First-principles data

| Compound | Symmetry | Functional | Result |
|---|---|---|---|
| orthorhombic Ga₃La₄Ru | Pmm2 | DFT-r2SCAN | electronic density of states at the Fermi level N(E_F) 0.71 per eV per atom |
| monoclinic Cl₆KRb₃Tl₂ | C2/m | r2SCAN+rVV10 | effective mass of electrons 0.65 m₀ |
| tetragonal Al₅Ti₄Zn | P4/m | DFT-r2SCAN | mean net atomic charge of Ti from Bader analysis 0.86 e; mean net atomic charge of Zn from Bader analysis -0.78 e; mean net atomic charge of Al from Bader analysis -0.53 e |
| orthorhombic AgCu₃ | Pmmm | DFT-r2SCAN | reflectance at 450 nm 58 %; reflectance at 550 nm 68 %; reflectance at 633 nm 76 %; reflectance at 650 nm 79 % |
| tetragonal AuInMg₂Se₄ | I4̄2m | r2SCAN+rVV10 shifted to the HSE06 gap | calculated absorption onset energy minus bandgap 0.04 eV; direct absorption edge (α = 10 μm⁻¹) 2.75 eV; linear absorption coefficient (direct transitions, 589 nm) 5.0 per μm; ideal solar cell efficiency η (thickness L = 0.5 μm, direct absorption) 28.7 % |
| tetragonal Pu₂SbTe | P4/mmm | r2SCAN+rVV10 | volume per atom 31 Å³/atom |
| Fe2Ir3Zn | P4/mmm | DFT-r2SCAN | small-sphere absorption in water over the 400–700 nm range 9.5 μm²/μm³; small-sphere absorption in water over the 700–1350 nm range 4.4 μm²/μm³ |
| orthorhombic Cu₁₀LaNi₂ | Fmmm | DFT-r2SCAN | ħω_p 3.97 eV; rms Fermi velocity ⟨v_F²⟩^(1/2) 3.89 ×10⁵ m/s; ρλ 13.3 ×10⁻¹⁶ Ω m²; minimum plasma energy ħω_p 3.66 eV; maximum Drude plasma frequency 4.46 eV; electrical resistivity times electron mean free path (ρ·λ) for transport along the best axis 11.0 ×10⁻¹⁶ Ω m² |